Calculated properties

Calculations on TaNb9 in No. 123 with HISS yield a calculated bandgap energy of 0.00 eV.
With HISS, we obtain for a thin (100)-oriented layer of BeZn2Te3 (≈8-Å-thick layer, film plane {110} in the underlying cubic frame, outermost Te exchanged for O) a calculated bandgap energy of 2.33 eV.
Calculations on the (010) surface of Al5P4As in Cm (7.8 Å film) with TM yield a calculated bandgap energy of 1.41 eV.
With HSE06, we obtain for the (110) surface plane of HfPd2Au in No. 123 (4.8 Å thin film) a calculated bandgap energy of 0.00 eV.